{"formula": "Zr4Ag", "sg": "I4/m", "xc": "TM", "calculated band gap [eV]": 0.00}
{"formula": "LaCo2", "sg": "P6/mmm, No. 191", "xc": "HSE06", "calculated band gap [eV]": 0.00}
{"formula": "TaPd2", "sg": "Immm, No. 71", "xc": "HISS+SOC", "calculated band gap [eV]": 0.00}
{"formula": "MoReS3Se", "sg": "Cm, No. 8", "case": "nanosheet, 2 ML", "xc": "optB88-vdW", "calculated band gap [eV]": 0.00}